Computed values

film of ZrSi(010) on SrMg(100)
functional: r2SCAN+rVV10
work of separation W_sep: 1.81 J/m2
shortest interatomic distance across the interface: 2.56 Å
Φ(ZrSi) − Φ(SrMg): 1.15 eV

Cmce Bi2TeO6(110) on P-4m2 Si3Ge(210) [diamond structure (310)]
functional: r2SCAN+rVV10 with HSE06 band edges
VBM of Bi2TeO6 relative to Si3Ge: -2.51 eV
CBM of Bi2TeO6 relative to Si3Ge: -0.371 eV

Rh(001) on top of KTaO3(110)
functional: r2SCAN+rVV10
remark: this method failed a lab check: a work of adhesion's change between two substrates
work of separation W_sep: 1.36 J/m2
work of adhesion (limited to the metal's work of cohesion): 1.36 J/m2
wetting angle θ: 124 °

GaN/a-Al0.5Si0.5O1.07N0.46 interface
functional: r2SCAN with hybrid band edges
remark: a learned potential made the glass
hole tunneling barrier: 0.423 eV

I4/mmm La2O2Te(103) on Ia-3 Lu2O3(110)
functional: r2SCAN+rVV10
work of separation W_sep: 1.09 J/m2
shortest interatomic distance across the interface: 2.19 Å
interfacial dipole: 0.642 eV

ZrSe2/WSe2 van der Waals heterostructure
functional: r2SCAN+rVV10
interlayer binding energy per unit area: 15.5 meV Å⁻²
interlayer spacing: 3.55 Å
interfacial dipole: 0.0950 eV

orthorhombic BRh2 (space group #62)
functional: DFT-r2SCAN
G-modulus: 58 GPa
modulus of elasticity in tension: 160 GPa

InGaAs (In content 31.25%)–In0.25Al0.3125Ga0.4375P heterointerface, pseudomorphic on GaAs(001)
functional: HSE06 + spin-orbit coupling
CBM of In0.25Al0.3125Ga0.4375P relative to In0.3125Ga0.6875As: 0.426 eV
VBM of In0.3125Ga0.6875As relative to In0.25Al0.3125Ga0.4375P: 0.680 eV
calculated bandgap of In0.3125Ga0.6875As: 0.878 eV
calculated bandgap of In0.25Al0.3125Ga0.4375P: 1.98 eV

P63/mcm Nb5N6(0001) on Fm-3m Rh(111)
functional: r2SCAN+rVV10
work of separation W_sep: 2.90 J/m2
shortest interatomic distance across the interface: 2.39 Å
Φ(Nb5N6) − Φ(Rh): -1.78 eV

film of Pb2ZrTiO6(100) [perovskite (110)] on GaP(100)
functional: r2SCAN+rVV10
work of separation W_sep: 1.52 J/m2
shortest interatomic distance across the interface: 1.81 Å
interfacial dipole: -1.06 eV

CaTe(100) with a MgTe(10-10) overlayer
functional: r2SCAN+rVV10 with HSE06 band edges
VBM of MgTe relative to CaTe: -0.391 eV
CBM of MgTe relative to CaTe: 0.698 eV

InAlP2(001) contacted by Ir
functional: r2SCAN with HSE06 band edges
remark: this method failed a lab check: a barrier's change between two contacts on one III–V crystal; this method failed a lab check: a barrier's change between two nitrides or other such compounds on Si or Ge
Ec − EF at the interface: 1.28 eV
EF − Ev at the interface: 0.953 eV